1. La2AgSn2 in C2/m: r²SCAN d_NN(Ag–Sn) 2.79 Å, d_NN(La–Sn) 3.33 Å
2. K3VO3Se in R3c: r²SCAN r2SCAN gap without SOC 3.35 eV
3. LaZnSbO in No. 129: r²SCAN E above hull 0.0 meV/atom, atomisation energy per atom 4.64 eV atom⁻¹, mass per unit volume 6.62 g/cm³, formation energy with SOC -1.945 eV atom⁻¹
4. Fr2KV3F12 in No. 148: r²SCAN+U shifted to the HSE06 gap energy at which direct absorption first reaches 1 per micrometre 3.33 eV, theoretical onset–gap separation (E_onset − E_gap) 0.00 eV, energy at which direct absorption first reaches 10 per micrometre 3.34 eV, coefficient of direct absorption for 589 nm light 0.00 per μm, ideal solar cell efficiency η (thickness L = 0.5 μm, direct absorption) 0.9 %